Computed values

Compound, Space group, Theory, Shear modulus [GPa], Young's modulus [GPa]
Al2Si2O7, C2/c, r²SCAN+rVV10, 88, 221
Na4SiO4, "P-1, #2", r²SCAN, 35, 89